First-principles data

A Ga atom (bonded to 5 O; 2.41 Å from the defect) at interstitial H (charge -1; as a hydroxyl; nearest metals Zn at 2.4 Å, Ga at 2.4 Å, Ga at 2.8 Å, Ga at 3.4 Å and Ga at 3.6 Å) in amorphous InGaZnO4 (cooled at 270 K/ps) was studied in r²SCAN (remark: not checked against measurements; a learned potential made the glass; metals trap two of the electrons, and in HSE06 such forms are almost never as stable as charge +1; includes a lasting rearrangement of the glass; without the cell's charged background, about 0.2 eV higher per unit of positive charge; with the core hole its sign may differ), where its initial-state chemical shift of the Ga 1s binding energy from its mean in the defect-free film equals -0.14 eV and its initial-state gallium 1s core-electron binding energy minus that of the same atom without the defect equals 0.03 eV.